* La2Mg2Zn15 (R-3m): r²SCAN C11 158 GPa, C12 47.6 GPa, C13 38.8 GPa, C33 151 GPa, C44 52.9 GPa, C14 -4.8 GPa
* La3Ni2O7 (Cmcm): r²SCAN+U C44 83.7 GPa, C55 66.3 GPa, C66 63.9 GPa
* ScTi5Ir6 (Immm): r²SCAN C44 81.5 GPa, C55 140 GPa, C66 69.4 GPa
* Ba2As2S5 (Pca21): r²SCAN+rVV10 C11 42.4 GPa, C12 24.1 GPa, C13 21.6 GPa, C22 50.4 GPa, C23 19.4 GPa, C33 59.0 GPa